Simulation summary

[harmonic transition-state theory on RPBE//rev-vdW-DF2] surface reaction SiCl2F2_ads → SiClF2_ads + Cl_ads on NiSi(111), Ni/Si termination (remark: the reactant is unbound in this method, so this means little): decadic logarithm of the forward rate coefficient in s⁻¹ at 200 °C = 4.5, decadic logarithm of the forward rate coefficient in s⁻¹ at 300 °C = 5.8, decadic logarithm of the forward rate coefficient in s⁻¹ at 400 °C = 6.8
[harmonic transition-state theory on r²SCAN+rVV10//rev-vdW-DF2] reaction MoCp(CO)2(NO)* → Mo(cyclo[CCHCHCHCH])(CO)2(NO)* + H* on Mo(111) (remark: the same calculation in rev-vdW-DF2 missed its lab check on barriers; the barrier may be too low, as DFT didn't follow the whole path; it probably has a faster way to split): decadic logarithm of the forward rate coefficient in s⁻¹ at 200 °C = 3.6, decadic logarithm of the forward rate coefficient in s⁻¹ at 300 °C = 5.4, decadic logarithm of the forward rate coefficient in s⁻¹ at 400 °C = 6.7, lg(k_rev/s⁻¹) at 300 °C, site-normalised, unit coverages = 8.9, base-10 logarithm of the reactive sticking coefficient at 300 °C = 0.0
[harmonic transition-state theory on r²SCAN+rVV10//rev-vdW-DF2] the reaction hfac* + HCOOH* → Hhfac* + HCOO* on Rh(211), Hhfac: hexafluoroacetylacetone (enol), hfac: hexafluoroacetylacetonate (remark: the same calculation in rev-vdW-DF2 missed its lab check on barriers; the slab's lower magnetic state isn't used): log10 k_fwd (s⁻¹ per site, unit coverages) at 200 °C = 10.5, log10 k_fwd (s⁻¹ per site, unit coverages) at 300 °C = 10.8, log10 k_fwd (s⁻¹ per site, unit coverages) at 400 °C = 11.0, lg(k_rev/s⁻¹) at 300 °C, site-normalised, unit coverages = 5.5
[harmonic transition-state theory on rev-vdW-DF2] SiH3OC(CH3)(CHC(CH3)(O))(ads) → SiH2OC(CH3)(CHC(CH3)(O))(ads) + H(ads) on Ir(111) (remark: this method missed its lab check on barriers; a lower, chelated state may have been missed; the barrier may be far too high, as the path may not begin at the reactant's lowest pose; it probably has a faster way to split; no saddle was found on the path; further bonds break past the saddle): decadic logarithm of the forward rate coefficient in s⁻¹ at 200 °C = 7.2, decadic logarithm of the forward rate coefficient in s⁻¹ at 300 °C = 8.5, decadic logarithm of the forward rate coefficient in s⁻¹ at 400 °C = 9.4
[harmonic transition-state theory on rev-vdW-DF2] CH2C(CH)N* dissociation to CH2C(C)N* + H* over the hexagonal MoSi2(10-11) surface with Si termination (remark: this method missed its lab check on barriers; the surface itself rearranges; the barrier may be far too high, as the path may not begin at the reactant's lowest pose): decadic logarithm of the forward rate coefficient in s⁻¹ at 200 °C = 4.5, decadic logarithm of the forward rate coefficient in s⁻¹ at 300 °C = 6.0, decadic logarithm of the forward rate coefficient in s⁻¹ at 400 °C = 7.1, lg(k_rev/s⁻¹) at 300 °C, site-normalised, unit coverages = 7.6
[harmonic transition-state theory on rev-vdW-DF2] conversion of NH3* + Cl* to NH2* + HCl* on the Si-terminated (011) slab of RhSi in the MnP structure (unit cell with b < a < c) (remark: this method missed its lab check on barriers; a lower minimum lies just before the saddle): log10 k_fwd (s⁻¹ per site, unit coverages) at 200 °C = 1.5, log10 k_fwd (s⁻¹ per site, unit coverages) at 300 °C = 3.7, log10 k_fwd (s⁻¹ per site, unit coverages) at 400 °C = 5.2
[harmonic transition-state theory on RPBE//rev-vdW-DF2] cyclo[CH(CH2CH3)CH2CH2CH2CH2]* → cyclo[C(CH2CH3)CH2CH2CH2CH2]* + H* on Co(0001) (remark: the reactant is unbound in this method, so this means little): decadic logarithm of the forward rate coefficient in s⁻¹ at 200 °C = -3.9, decadic logarithm of the forward rate coefficient in s⁻¹ at 300 °C = -1.2, decadic logarithm of the forward rate coefficient in s⁻¹ at 400 °C = 0.8
[harmonic transition-state theory on RPBE//rev-vdW-DF2] reaction Al(dmap)(CH3)* → Al(CH3)* + dmap* on Ni(111), dmap: 1-dimethylamino-2-propoxide: decadic logarithm of the forward rate coefficient in s⁻¹ at 200 °C = -1.6, decadic logarithm of the forward rate coefficient in s⁻¹ at 300 °C = 0.9, decadic logarithm of the forward rate coefficient in s⁻¹ at 400 °C = 2.6, lg(k_rev/s⁻¹) at 300 °C, site-normalised, unit coverages = 6.1
[harmonic transition-state theory on rev-vdW-DF2] the reaction TiBr2* → TiBr* + Br* on Si-terminated TiSi(210) (axes b < c < a) (remark: this method missed its lab check on barriers; the saddle has no imaginary mode on a rigid slab): decadic logarithm of the forward rate coefficient in s⁻¹ at 200 °C = 2.0, decadic logarithm of the forward rate coefficient in s⁻¹ at 300 °C = 3.9, decadic logarithm of the forward rate coefficient in s⁻¹ at 400 °C = 5.2, lg(k_rev/s⁻¹) at 300 °C, site-normalised, unit coverages = 12.7
[harmonic transition-state theory on r²SCAN+rVV10//rev-vdW-DF2] SiI* + H* → HI* + Si* on Mo3Si (110), Si-terminated surface (remark: the same calculation in rev-vdW-DF2 missed its lab check on barriers; the path may rise further; only an estimate, as no saddle converged): log10 k_fwd (s⁻¹ per site, unit coverages) at 200 °C = -3.2, log10 k_fwd (s⁻¹ per site, unit coverages) at 300 °C = -0.2, log10 k_fwd (s⁻¹ per site, unit coverages) at 400 °C = 1.9, lg(k_rev/s⁻¹) at 300 °C, site-normalised, unit coverages = 4.7
[harmonic transition-state theory on RPBE//rev-vdW-DF2] the reaction CH3C* → CH2C* + H* on N-terminated ε-TaN(10-11) (remark: the barrier may be too low, as DFT didn't follow the whole path; the saddle is mainly another motion than the bond's breaking): decadic logarithm of the forward rate coefficient in s⁻¹ at 200 °C = 3.5, decadic logarithm of the forward rate coefficient in s⁻¹ at 300 °C = 5.0, decadic logarithm of the forward rate coefficient in s⁻¹ at 400 °C = 6.2, lg(k_rev/s⁻¹) at 300 °C, site-normalised, unit coverages = 2.6
[harmonic transition-state theory on r²SCAN+rVV10//rev-vdW-DF2] HF(ads) → F(ads) + H(ads) over Ru(0001) at 3.9 nm⁻² CO precoverage, 1.02 nm² cell (remark: the same calculation in rev-vdW-DF2 missed its lab check on clean surfaces' barriers): decadic logarithm of the forward rate coefficient in s⁻¹ at 200 °C = 8.8, decadic logarithm of the forward rate coefficient in s⁻¹ at 300 °C = 9.5, decadic logarithm of the forward rate coefficient in s⁻¹ at 400 °C = 10.1, lg(k_rev/s⁻¹) at 300 °C, site-normalised, unit coverages = 2.5
[harmonic transition-state theory on r²SCAN+rVV10//rev-vdW-DF2] the reaction CH3CH2CH* → CH3CH2C* + H* on N/Ti-terminated TiN(100) (remark: the same calculation in rev-vdW-DF2 missed its lab check on barriers): decadic logarithm of the forward rate coefficient in s⁻¹ at 200 °C = 4.0, decadic logarithm of the forward rate coefficient in s⁻¹ at 300 °C = 5.6, decadic logarithm of the forward rate coefficient in s⁻¹ at 400 °C = 6.7, lg(k_rev/s⁻¹) at 300 °C, site-normalised, unit coverages = 10.0
[harmonic transition-state theory on r²SCAN+rVV10//rev-vdW-DF2] TiF2* + H* → TiF* + HF* on the Si-terminated C49-TiSi2(021) surface (lattice parameters a < c < b) (remark: the same calculation in rev-vdW-DF2 missed its lab check on barriers; the surface itself rearranges; the saddle is only one stage's, and another may be higher; DFT didn't follow the whole path): log10 k_fwd (s⁻¹ per site, unit coverages) at 200 °C = -6.0, log10 k_fwd (s⁻¹ per site, unit coverages) at 300 °C = -2.5, log10 k_fwd (s⁻¹ per site, unit coverages) at 400 °C = -0.1
[harmonic transition-state theory on rev-vdW-DF2] OC(O)CFO* → OC(O)CO* + F* on Cu(111) (remark: this method missed its lab check on barriers): decadic logarithm of the forward rate coefficient in s⁻¹ at 200 °C = 1.9, decadic logarithm of the forward rate coefficient in s⁻¹ at 300 °C = 3.8, decadic logarithm of the forward rate coefficient in s⁻¹ at 400 °C = 5.1, lg(k_rev/s⁻¹) at 300 °C, site-normalised, unit coverages = 7.9
[harmonic transition-state theory on rev-vdW-DF2] formation of Al(N(CH3)2)2* and F* from Al(N(CH3)2)2F* on the Al3Ta(110) slab terminated by Al atoms (remark: this method missed its lab check on barriers): decadic logarithm of the forward rate coefficient in s⁻¹ at 200 °C = 5.1, decadic logarithm of the forward rate coefficient in s⁻¹ at 300 °C = 6.5, decadic logarithm of the forward rate coefficient in s⁻¹ at 400 °C = 7.6, lg(k_rev/s⁻¹) at 300 °C, site-normalised, unit coverages = 12.3, base-10 logarithm of the reactive sticking coefficient at 300 °C = 0.0
[harmonic transition-state theory on rev-vdW-DF2] *Al(CH3)3 + *NiCl2 → *Al(CH3)3Cl + *NiCl on the mixed Al/Ni-terminated NiAl(110) surface (remark: this method missed its lab check on barriers; close to its periodic image, so may depend on the cell's size; a lower path, on which other bonds change too, may exist; only an estimate, as no saddle converged; further bonds break past the saddle): log10 k_fwd (s⁻¹ per site, unit coverages) at 200 °C = 3.2, log10 k_fwd (s⁻¹ per site, unit coverages) at 300 °C = 4.7, log10 k_fwd (s⁻¹ per site, unit coverages) at 400 °C = 5.8, lg(k_rev/s⁻¹) at 300 °C, site-normalised, unit coverages = 8.0
[harmonic transition-state theory on r²SCAN+rVV10//rev-vdW-DF2] surface decomposition of CH4* to CH3* + H* on the Al termination of RuAl(100) (remark: the same calculation in rev-vdW-DF2 missed its lab check on barriers): decadic logarithm of the forward rate coefficient in s⁻¹ at 200 °C = -4.5, decadic logarithm of the forward rate coefficient in s⁻¹ at 300 °C = -1.9, decadic logarithm of the forward rate coefficient in s⁻¹ at 400 °C = -0.1, lg(k_rev/s⁻¹) at 300 °C, site-normalised, unit coverages = 1.5, base-10 logarithm of the reactive sticking coefficient at 300 °C = -13.3
[harmonic transition-state theory on RPBE//rev-vdW-DF2] COOH* → CO2* + H* step on the Si-terminated PtSi(011) slab (axes b < a < c): decadic logarithm of the forward rate coefficient in s⁻¹ at 200 °C = 2.0, decadic logarithm of the forward rate coefficient in s⁻¹ at 300 °C = 3.6, decadic logarithm of the forward rate coefficient in s⁻¹ at 400 °C = 4.8, lg(k_rev/s⁻¹) at 300 °C, site-normalised, unit coverages = -0.8
[harmonic transition-state theory on rev-vdW-DF2] the reaction Ti(CH3)2Cp2* → Ti(CH3)Cp2* + CH3* on Al-terminated Al3Ti(110) (remark: this method missed its lab check on barriers; it probably has a faster way to split; an earlier saddle may be higher): decadic logarithm of the forward rate coefficient in s⁻¹ at 200 °C = 10.9, decadic logarithm of the forward rate coefficient in s⁻¹ at 300 °C = 11.4, decadic logarithm of the forward rate coefficient in s⁻¹ at 400 °C = 11.7, lg(k_rev/s⁻¹) at 300 °C, site-normalised, unit coverages = 7.3, base-10 logarithm of the reactive sticking coefficient at 300 °C = -0.8
[harmonic transition-state theory on RPBE//rev-vdW-DF2] decomposition AlHBr2* → AlBr2* + H* over Al-terminated γ-TiAl(110): decadic logarithm of the forward rate coefficient in s⁻¹ at 200 °C = 11.1, decadic logarithm of the forward rate coefficient in s⁻¹ at 300 °C = 11.5, decadic logarithm of the forward rate coefficient in s⁻¹ at 400 °C = 11.7, lg(k_rev/s⁻¹) at 300 °C, site-normalised, unit coverages = 7.9, base-10 logarithm of the reactive sticking coefficient at 300 °C = 0.0
[harmonic transition-state theory on RPBE//rev-vdW-DF2] the reaction AlF2* → AlF* + F* on Al/Ir-terminated IrAl(110): decadic logarithm of the forward rate coefficient in s⁻¹ at 200 °C = 3.4, decadic logarithm of the forward rate coefficient in s⁻¹ at 300 °C = 5.1, decadic logarithm of the forward rate coefficient in s⁻¹ at 400 °C = 6.3, lg(k_rev/s⁻¹) at 300 °C, site-normalised, unit coverages = 10.8
[harmonic transition-state theory on rev-vdW-DF2] the reaction CCHNC* → CHC* + CN* on Co/Si-terminated CoSi(100) (remark: this method missed its lab check on barriers): decadic logarithm of the forward rate coefficient in s⁻¹ at 200 °C = 3.7, decadic logarithm of the forward rate coefficient in s⁻¹ at 300 °C = 5.5, decadic logarithm of the forward rate coefficient in s⁻¹ at 400 °C = 6.7, lg(k_rev/s⁻¹) at 300 °C, site-normalised, unit coverages = 7.7
[harmonic transition-state theory on RPBE//rev-vdW-DF2] the reaction Ni(CH3NC(CH2)NCH3)* → Ni* + CH3NC(CH2)NCH3* on Si-terminated NiSi2(111): decadic logarithm of the forward rate coefficient in s⁻¹ at 200 °C = 3.4, decadic logarithm of the forward rate coefficient in s⁻¹ at 300 °C = 5.0, decadic logarithm of the forward rate coefficient in s⁻¹ at 400 °C = 6.2, lg(k_rev/s⁻¹) at 300 °C, site-normalised, unit coverages = 2.4
[harmonic transition-state theory on RPBE//rev-vdW-DF2] NH3* + I* → NH2* + HI* on Si-terminated CoSi2(111): log10 k_fwd (s⁻¹ per site, unit coverages) at 200 °C = -1.0, log10 k_fwd (s⁻¹ per site, unit coverages) at 300 °C = 1.3, log10 k_fwd (s⁻¹ per site, unit coverages) at 400 °C = 3.0, lg(k_rev/s⁻¹) at 300 °C, site-normalised, unit coverages = 9.6
[harmonic transition-state theory on r²SCAN+rVV10//rev-vdW-DF2] surface reaction MoO2(NH)Br2(ads) + H(ads) → MoO2(NH)Br(ads) + HBr(ads) on Mo/N-terminated β-Mo2N(001) (remark: the same calculation in rev-vdW-DF2 missed its lab check on barriers; close to its periodic image, so may depend on the cell's size; only an estimate, as no saddle converged): log10 k_fwd (s⁻¹ per site, unit coverages) at 200 °C = -4.1, log10 k_fwd (s⁻¹ per site, unit coverages) at 300 °C = -0.9, log10 k_fwd (s⁻¹ per site, unit coverages) at 400 °C = 1.3
[harmonic transition-state theory on rev-vdW-DF2] reaction chain-C6* → 2 CCC* on Si-terminated tetragonal WSi2(112), chain-C6: a chain of bare carbon atoms (remark: this method missed its lab check on barriers): decadic logarithm of the forward rate coefficient in s⁻¹ at 200 °C = -12.7, decadic logarithm of the forward rate coefficient in s⁻¹ at 300 °C = -8.0, decadic logarithm of the forward rate coefficient in s⁻¹ at 400 °C = -4.7
[harmonic transition-state theory on rev-vdW-DF2] surface reaction AlHBr_ads → AlBr_ads + H_ads on Al3Sc(111), Al/Sc termination (remark: this method missed its lab check on barriers): decadic logarithm of the forward rate coefficient in s⁻¹ at 200 °C = 9.2, decadic logarithm of the forward rate coefficient in s⁻¹ at 300 °C = 9.9, decadic logarithm of the forward rate coefficient in s⁻¹ at 400 °C = 10.4, lg(k_rev/s⁻¹) at 300 °C, site-normalised, unit coverages = 8.7
[harmonic transition-state theory on rev-vdW-DF2] the reaction SiH2Cl* → SiHCl* + H* on Ni-terminated δ-Ni2Si(100) (axes b < a < c) (remark: this method missed its lab check on barriers): decadic logarithm of the forward rate coefficient in s⁻¹ at 200 °C = 10.7, decadic logarithm of the forward rate coefficient in s⁻¹ at 300 °C = 11.2, decadic logarithm of the forward rate coefficient in s⁻¹ at 400 °C = 11.6, lg(k_rev/s⁻¹) at 300 °C, site-normalised, unit coverages = 12.9
[harmonic transition-state theory on optB88-vdW//rev-vdW-DF2] the reaction AlI3* + CuI* → AlI4* + Cu* on Al-terminated θ-CuAl2(001) (remark: the same calculation in rev-vdW-DF2 missed its lab check on barriers; further bonds break past the saddle): log10 k_fwd (s⁻¹ per site, unit coverages) at 200 °C = 2.7, log10 k_fwd (s⁻¹ per site, unit coverages) at 300 °C = 4.5, log10 k_fwd (s⁻¹ per site, unit coverages) at 400 °C = 5.7